Within r²SCAN on r²SCAN+rVV10 geometries, an F atom (bonded to C; one of 3 alike) of intact adsorbed CF3COOH on bare Cu(111) (coverage 1.14 per nm²) is found to have a Bader charge of F (ground state) of -0.65 e. Within r2SCAN, an O atom (bonded to 1 Ga and 2 Zn; 2.93 Å from the defect) at interstitial H (charge -1; as a hydroxyl; nearest metals Ga at 2.4 Å, Zn at 2.5 Å, Zn at 2.5 Å, Zn at 2.6 Å and Zn at 3.0 Å) in amorphous Ga-Zn oxide (Ga:Zn = 1:5) (remark: not checked against measurements; a learned potential made the glass; it may ionize in a larger cell; metals trap two of the electrons, and in HSE06 such forms are almost never as stable as charge +1; includes a lasting rearrangement of the glass; without the cell's charged background, about 0.2 eV higher per unit of positive charge; with the core hole its sign may differ) is found to have an initial-state O 1s binding-energy shift (relative to its element's mean in the defect-free film) of -0.13 eV and an initial-state O 1s binding-energy shift (relative to the same atom without the defect) of -0.16 eV. CHCHC(CC)CHCHCC(ads) on Ru(0001) was studied in RPBE//rev-vdW-DF2 (remark: the same calculation in rev-vdW-DF2 missed its lab check), where its formation energy (against CH4(g) and H2(g)) equals 12.89 eV. gaseous [InI3]2 (name: indium triiodide dimer) was studied in ωB97M-V without VV10//ωB97X-D3(BJ), where its dipole moment equals 0.82 D. electron-impact cracking of MoF2Cl4 gas to MoF2Cl3⁺ + Cl + 2e⁻ was studied in PBE0-D3(BJ)//ωB97X-D3(BJ) (remark: not checked against measurements), where its thermochemical threshold energy at 0 K equals 10.83 eV. The reaction Ru(C5H5)* + H2 → RuH* + CpH on amorphous SiO2 with 4.1 OH per nm², carrying the product of O-H* + RuCp2 → O-Ru(C5H5)* + CpH (1.45 nm² cell) was studied in HSE06-D3(BJ)//r²SCAN+rVV10 (remark: not checked against measurements; one patch of a glass that a learned potential made; the precursor's own reaction is doubtful; the slab has a lower form), where its reaction energy (from the separated reactants to the adsorbed products) equals 0.12 eV, its reaction energy (from the separated reactants to the separated products) equals 3.87 eV, its reaction energy (from the separated reactants to the separated products, with the surface annealed) equals 2.49 eV and its desorption energy of the gaseous product equals 3.75 eV. an O vacancy in a stack of orthorhombic Hf0.5Zr0.5O2 between TiN(111) electrodes (8.6 Å from the electrode's outer plane at interface 2, in the orthorhombic Hf0.5Zr0.5O2, at a site bonded to 2 Hf + 1 Zr, 6.3×10¹³ per cm²) was studied in HSE06 (remark: one site in one model; includes a false magnetism of the electrode; not checked against measurements), where its formation energy at the electrode's Fermi level (against O2 molecules) equals 6.42 eV, its scavenging energy to move this site's O into the electrode (negative if favourable) (between the electrode's inner atoms) equals 7.71 eV, its scavenging energy to move this site's O into the electrode (negative if favourable) (in a vacancy of N that the electrode already has) equals 2.05 eV and its energy to move this site's O to the nearer interface (negative if favourable) equals 0.93 eV. Within r²SCAN ΔSCF on r²SCAN+rVV10 geometries, a Cl atom (in HCl, which has no bond to the surface; bonded to H) of reacted PCl3 (split into Cl2P (on O) and HCl (with H from the slab, with no bond to the surface)) on amorphous Al2O3 with 7.2 OH groups/nm² (coverage 0.90 per nm²) (remark: not checked against measurements; one small patch, and a learned potential made the glass; the surface is metastable, as it has a lower form; other products may be lower) is found to have a core-level Cl 2p3/2 binding-energy shift (relative to Cl bonded to P in gaseous PCl3) of -0.34 eV, an initial-state part of the Cl 2p3/2 shift (relative to Cl bonded to P in gaseous PCl3) of -0.37 eV and a final-state (screening) part of the Cl 2p3/2 shift (relative to Cl bonded to P in gaseous PCl3) of 0.03 eV. The reaction HfCp(NMe2)3 → C11H22HfN3* + H* (by C-H scission; HfCp(NMe2)3 = (cyclopentadienyl)tris(dimethylamido)hafnium) at a full inhibitor layer of butylphosphonic acid (bound by BuPO3H2 → PC4H10O3* + ½ H2; 5.4 per nm²) on clean W(110) surface (1.48 nm² cell) was studied in rev-vdW-DF2//r²SCAN+rVV10 (remark: not checked against measurements; a surface atom is drawn up, over an unknown barrier; from a constrained structure, not a true saddle), where its transition-state energy (relative to the separated reactants) equals 9.70 eV, its activation barrier (from the adsorbed state) equals 10.31 eV and its shift of the transition-state energy by the inhibitor (inhibited less uninhibited surface, each at its best site) equals 12.37 eV. A bromine atom occupying a nitrogen lattice site in hexagonal boron nitride was studied in HSE06, where its distance from the Br atom to its nearest neighbour, B (charge +2) equals 1.99 Å, its displacement of the Br atom from the lattice site (charge +2) equals 0.99 Å, its distance from the Br atom to its nearest neighbour, B (charge +1) equals 1.99 Å, its displacement of the Br atom from the lattice site (charge +1) equals 1.14 Å, its distance from the Br atom to its nearest neighbour, B (charge 0) equals 2.04 Å and its displacement of the Br atom from the lattice site (charge 0) equals 1.38 Å. Within HSE06, a vacancy of O in cubic Y2O3 in Ia-3 (charge -1, spin 1/2, about C1 symmetry, nucleus: Y with 5 O at 2.23 to 2.33 Å, 3.55 Å from the atom with the most spin) (remark: hardly checked against measurements for such a metal; the orbital term is left out, and may be large; the isotropic part lacks core polarization) is found to have an isotropic ⁸⁹Y hyperfine coupling a of 15.6 MHz and an axial ⁸⁹Y hyperfine coupling b (A∥ = a + 2b) of 1.75 MHz. Within r2SCAN, a pair made of a silicon atom occupying a hafnium lattice site and an interstitial hydrogen atom in monoclinic hafnia (charge -1, atom: O with 1 Si at 1.63 Å and 2 Hf at 2.10 to 2.20 Å, 1.6 Å from the defect) is found to have a Bader charge of O (ground state) of -1.50 e and a change in the Bader charge of O (from the perfect crystal) of -0.21 e. Within HSE06, interstitial Si in beta-Si3N4 in P63/m (charge +3, spin 1/2, about Cs symmetry, nucleus: N with 3 Si at 1.76 to 1.80 Å, 2.29 Å from the atom with the most spin) is found to have an isotropic ¹⁴N hyperfine coupling a of 20.0 MHz, an axial ¹⁴N hyperfine coupling b (A∥ = a + 2b) of 6.70 MHz, a net spin on the atom (in its Voronoi cell) of 0.125 electrons, a net s spin on the atom (in its PAW sphere) of 0.008 electrons and a net p spin on the atom (in its PAW sphere) of 0.084 electrons. Within r²SCAN+rVV10//rev-vdW-DF2, splitting of Al(CH2CHCH2)(C2H5)2* into Al(CH2CHCH2)(C2H5)* + C2H5* on the mixed aluminum/rhodium-terminated RhAl(110) surface (remark: this method puts whole depositions too far uphill; a bond is so stretched that an adsorbate may be little more than its pieces) is found to have a reaction energy (each species adsorbed separately) of -0.15 eV. An H atom (neighbours Ga at 1.64 Å (which has 3 O), Zn at 1.86 Å (3 O); nearest O at 2.52 and 2.71 Å) at an O vacancy holding one H (charge +1; as H on metal; the missing O was bonded to 1 Ga and 3 Zn; nearest metals Ga at 1.8 Å, Zn at 2.1 Å, Zn at 2.3 Å, Zn at 2.8 Å and Zn at 2.9 Å) in non-crystalline InGaZnO4 formed by cooling at 270 kelvin per picosecond was studied in r2SCAN (remark: such values missed their lab check, which had only other elements; a learned potential made the glass), where its quadrupole coupling C_Q of ²H equals 0.059 MHz and its field-gradient asymmetry η equals 0.42. Within ωB97M-V/SMD//B3LYP-D4 with no outer waters, the aqueous-phase ligand exchange [Co(H2O)6]²⁺ + C4H4O4²⁻ → [Co(C4H4O4)(H2O)5] + H2O (ligand, in any protonation state: succinate) (remark: this method missed its lab check; the method's mean absolute error on like measurements is 8.1 log units) is found to have a log10 of the binding constant at 25 °C of 13.0 and a standard Gibbs energy of reaction at 25 °C of -74.0 kJ/mol.